Computed values

Task: estimate the LAK on r²SCAN geometries result for an H atom (neighbours Zn at 1.64 Å (which has 3 O), Ga at 1.66 Å (4 O), In at 2.23 Å (4 O); nearest O at 2.33 and 2.48 Å) at an O vacancy with one H 3.6 Å away (charge 0; as H on metal; the missing O was bonded to 1 In, 1 Ga and 1 Zn; the metals nearest to the vacant site are In at 1.9 Å, In at 2.0 Å, In at 2.1 Å, In at 3.3 Å and In at 3.8 Å) in a-In–Ga–Zn–O with cation ratio In:Ga:Zn = 2:1:2 (remark: not checked against measurements; a learned potential made the glass; this form is never the stable one in HSE06).
Answer: isotropic ¹H hyperfine coupling 17.6 MHz, principal ¹H hyperfine value (smallest in size) 15.7 MHz, principal ¹H hyperfine value (middle in size) 16.7 MHz and principal ¹H hyperfine value (largest in size) 20.3 MHz

Task: estimate the LAK on r²SCAN geometries result for an H atom (neighbours Ga at 1.56 Å (which has 2 O); nearest O at 2.41 and 2.59 Å) at an O vacancy with one H 2.1 Å away (charge 0; as H on metal; the missing O was bonded to 3 Ga; the metals nearest to the vacant site are Ga at 1.1 Å, Ga at 1.8 Å, Ga at 3.0 Å, Ga at 3.5 Å and Ga at 3.7 Å) in Ga₂O₃ in the amorphous phase (remark: not checked against measurements; a learned potential made the glass; this form is never the stable one in HSE06).
Answer: isotropic ¹H hyperfine coupling 303 MHz, principal ¹H hyperfine value (smallest in size) 300 MHz, principal ¹H hyperfine value (middle in size) 304 MHz and principal ¹H hyperfine value (largest in size) 306 MHz

Task: estimate the HSE06 on r²SCAN geometries result for an H atom (neighbours Ga at 1.62 Å (which has 3 O), Ga at 1.75 Å (4 O); nearest O at 2.53 and 2.58 Å) at an O vacancy with one H 3.6 Å away (charge 0; as H on metal; the missing O was bonded to 2 Ga and 1 Zn; the metals nearest to the vacant site are Ga at 1.6 Å, Ga at 1.8 Å, Zn at 2.1 Å, Ga at 3.2 Å and Ga at 3.3 Å) in amorphous gallium-zinc oxide (2:1 Ga:Zn) (remark: not checked against measurements; a learned potential made the glass; this form is never the stable one in HSE06).
Answer: isotropic ¹H hyperfine coupling 1.1 MHz, principal ¹H hyperfine value (smallest in size) 0.1 MHz, principal ¹H hyperfine value (middle in size) 0.5 MHz and principal ¹H hyperfine value (largest in size) 2.6 MHz

Task: estimate the r²SCAN result for an H atom (neighbours Ga at 1.68 Å (which has 3 O), Ga at 1.98 Å (3 O); nearest O at 2.64 and 2.79 Å) at an O vacancy holding one H (charge 0; as H on metal; the missing O was bonded to 1 In and 2 Ga; nearest metals Ga at 1.8 Å, Ga at 2.2 Å, In at 2.4 Å, In at 3.2 Å and In at 3.7 Å) in InGaZnO₄ (amorphous, quench rate = 3 K/ps) (remark: not checked against measurements; a learned potential made the glass; it may ionize in a larger cell; this form is never the stable one in HSE06).
Answer: isotropic ¹H hyperfine coupling 9.6 MHz, principal ¹H hyperfine value (smallest in size) 8.4 MHz, principal ¹H hyperfine value (middle in size) 8.7 MHz and principal ¹H hyperfine value (largest in size) 11.8 MHz

Task: estimate the HSE06 on r²SCAN geometries result for an H atom (neighbours Ga at 1.57 Å (which has 4 O); nearest O at 2.48 and 2.48 Å) at an O vacancy with one H 2.3 Å away (charge 0; as H on metal; the missing O was bonded to 1 In and 2 Ga; the metals nearest to the vacant site are Ga at 1.7 Å, Ga at 2.0 Å, In at 2.2 Å, Zn at 3.1 Å and Ga at 3.2 Å) in a-In–Ga–Zn–O with cation ratio In:Ga:Zn = 1:4:1 (remark: not checked against measurements; a learned potential made the glass; this form is never the stable one in HSE06).
Answer: isotropic ¹H hyperfine coupling 114 MHz, principal ¹H hyperfine value (smallest in size) 111 MHz, principal ¹H hyperfine value (middle in size) 112 MHz and principal ¹H hyperfine value (largest in size) 119 MHz

Task: estimate the r²SCAN result for an H atom (neighbours In at 1.84 Å (which has 4 O), In at 2.05 Å (5 O), Ga at 2.19 Å (3 O); nearest O at 2.64 and 2.72 Å) at an O vacancy holding one H (charge 0; as H on metal; the missing O was bonded to 2 In and 2 Ga; nearest metals Ga at 1.8 Å, In at 2.0 Å, In at 2.3 Å, Ga at 2.5 Å and Ga at 3.7 Å) in amorphous indium-gallium oxide (1:2 In:Ga) (remark: not checked against measurements; a learned potential made the glass; it may ionize in a larger cell; this form is never the stable one in HSE06).
Answer: isotropic ¹H hyperfine coupling 75.6 MHz, principal ¹H hyperfine value (smallest in size) 67.5 MHz, principal ¹H hyperfine value (middle in size) 69.1 MHz and principal ¹H hyperfine value (largest in size) 90.2 MHz

Q: What does LAK on r²SCAN geometries give for an H atom (neighbours Ga at 1.68 Å (which has 2 O), Zn at 1.91 Å (4 O); nearest O at 2.64 and 2.94 Å) at an O vacancy holding one H (charge 0; as H on metal; the missing O was bonded to 1 In, 1 Ga and 1 Zn; nearest metals Ga at 2.1 Å, Zn at 2.2 Å, In at 2.5 Å, Zn at 3.0 Å and Zn at 3.5 Å) in a-In–Ga–Zn–O with cation ratio In:Ga:Zn = 4:2:3 (remark: not checked against measurements; a learned potential made the glass; it may ionize in a larger cell; this form is never the stable one in HSE06)?
A: The isotropic ¹H hyperfine coupling is 88 MHz, the principal ¹H hyperfine value (smallest in size) is 84.0 MHz, the principal ¹H hyperfine value (middle in size) is 86.0 MHz and the principal ¹H hyperfine value (largest in size) is 94.0 MHz.